compound, symmetry, functional, result, lab value
monoclinic IrPtPd2Si4, No. 6, WC, N(E) within ~0.2 eV of EF 0.236 states/eV per atom, -
orthorhombic Al3PAs2, No. 44, PET-OMat-S (machine-learned potential), B0 72 GPa, -
cubic Sr2FeI6, No. 225, PBE, average volume per atom 35.1 Å^3/atom, -
half-Heusler MnPtSn, No. 216, PBE, total magnetic moment per atom 1.18 Bohr magnetons per atom, saturation moment per atom 1.17 μB (C1b)